- rock-salt ErSb (space group Fm-3m): r²SCAN magnetization M 1.41 μB/atom
- Sc2GaN3 (space group I4/mmm): PBE second-order elastic constant C33 328.6 GPa, second-order elastic constant C44 150.5 GPa, Poisson's ratio (Hill) 0.219, polycrystalline longitudinal elastic wave velocity vl 8.587 km/s, transverse wave speed cT in a polycrystalline solid 5.150 km/s, θD from the mean sound velocity 761.2 K
- Ca2BiTaO6 (space group Pmm2): HSE06@PBE computed energy band gap 2.64 eV
- SrBrI, sheet: SevenNet-l3i5 (machine-learned potential) mean in-plane stiffness (2D Young's modulus) 12.78 N/m
- TaRe2S5Se, sheet: PBE (remark: doubtful) work function Φ 4.56 eV
- Sc4GaN5 (space group C2/m): PET-OMAD-S (machine-learned potential) lowest zone-center optical phonon frequency (negative if imaginary) 113.4 cm^-1
- AsB3O6 (space group C2), +3% axial strain in the [001] direction: r²SCAN harmonic mean of the directional hole effective masses 3.543 m_e, strain-induced change in total energy 4.253 meV per atom, stress along the uniaxial loading direction (positive for tension) 4.607 GPa
- Ga4P3As (space group Cm), -3% axial strain in the [010] direction: revPBE+D3(BJ) electron effective mass 0.19 m_e
- chalcopyrite AgGaSe2 (space group I-42d): RPBE+D3 computed smallest direct gap 0.495 eV [lab value: band gap 1.8 eV]
- LiMg2 (space group P63/mmc), -1% uniaxial strain along [0001]: PBEsol strain-induced change in total energy 0.596 meV per atom, stress along the uniaxial loading direction (positive for tension) -0.766 GPa
- CoGaF5 (space group Cmcm): PBE+U magnetization M 0.00 μB/atom
- Cd2ZnS2Se (space group P3m1), +3.6% axial strain in the [11-20] direction: PBE computed smallest direct gap 0.923 eV
- SnGeO3 (space group C2/m): r2SCAN+D3(BJ) a 14.02 Å, lattice parameter b 2.972 Å, c lattice constant 7.484 Å, ρ 5.846 g/cc, average nearest-neighbor distance 1.926 Å, conventional unit-cell parameter β 119.3 degrees
- Cd3S2Se (space group P2/m): PET-MAD-S 1.6 (machine-learned potential) volume 21.1 A^3/atom
- Mg2Hg3Te5 (space group Imm2), +0.75% shear deformation between [100] and [010]: PBEsol electron effective mass 0.04 m_e
- CdHgTe2 (space group Pmc21), +2.4% axial strain in the [100] direction: Stillinger-Weber (force field) strain-induced change in total energy 2.789 meV per atom, stress along the uniaxial loading direction (positive for tension) 1.104 GPa
- Fe5ZnO8 (space group F-43m): PBEsol (remark: not the ground state) density of states within about 0.4 eV of the Fermi energy 0.751 states/eV per atom, spin polarization ratio near the Fermi energy -94.46 %, maximum site-projected spin moment 3.365 μB
- TiO2 (space group P42/nmc), on the lattice of ZrO2: PET-OMat-S+D3(BJ) (machine-learned potential) lowest zone-center optical phonon frequency (negative if imaginary) -135.2 cm^-1
- wurtzite SiGe: MACE-MPA-0 (machine-learned potential) lowest zone-center optical phonon frequency (negative if imaginary) 91.38 cm^-1
- Ga3AlPSb3 (space group Cm), +1.2% shear deformation between [100] and [010]: PET-OMat-S (machine-learned potential) strain-induced change in total energy 0.291 meV per atom, shear stress component 0.286 GPa
- WSeS, sheet, uniaxial ε = +2.25% along the shortest lattice translation: PBEsol+SOC harmonic mean of the directional hole effective masses 0.334 m_e
- LiPtF6 (space group R-3), +0.5% axial strain in the [0001] direction: PBE volume 13.2 A^3/atom
- Mg3Al2SnO8 (space group Cm): r2SCAN+D3(BJ) (remark: doubtful: it includes the strain energy of another functional's geometry) ΔHf -2.87 eV per atom
- Rb3K3Ag2O2 (space group P-4m2): SevenNet-0 (machine-learned potential) ΔHf -0.58 eV per atom
- Li2TaNbO6 (space group R-3), +2% biaxial strain in the (10-10) plane, other dimensions held: PBE strain-induced change in total energy 8.862 meV per atom, average of the two in-plane principal stresses (tension taken as positive) 6.744 GPa
- Ag4Cu3Sn3 (space group Amm2), at a pressure of 10 GPa: PBEsol volume 16.1 A^3/atom
- LuNbP2I2 (space group Pm), +3% biaxial strain in the (100) plane: LDA (remark: doubtful) harmonic mean of the directional hole effective masses 1.793 m_e
- NbWTe4 (space group Pmn21), ε_biax = +1.2% in the (100) plane: PBE+D3(BJ) a 3.481 Å, lattice parameter b 6.543 Å, c lattice constant 13.32 Å, ρ 8.614 g/cc, average nearest-neighbor distance 2.763 Å, shortest Nb nearest-neighbour distance 2.757 Å
- LiCuIn2Te4 (space group I-4), ε_biax = +3% in the (001) plane: PET-MAD-S 1.6 (machine-learned potential) volume 32.2 A^3/atom
- Pb2BiTaO6 (space group Amm2): r²SCAN harmonic mean of the directional hole effective masses 0.648 m_e
- NaLaHf2O6 (space group I-42m), +2% axial strain in the [001] direction: PBEsol a 5.603 Å, c lattice constant 8.401 Å, ρ 7.743 g/cc, average nearest-neighbor distance 2.164 Å, shortest O nearest-neighbour distance 2.055 Å, maximum first-shell bond length around oxygen 2.100 Å
- Ti4Hf4CN7 (space group Amm2), at a pressure of 5 GPa: PBEsol a 4.356 Å, lattice parameter b 8.720 Å, c lattice constant 8.721 Å, ρ 10.18 g/cc, average nearest-neighbor distance 2.141 Å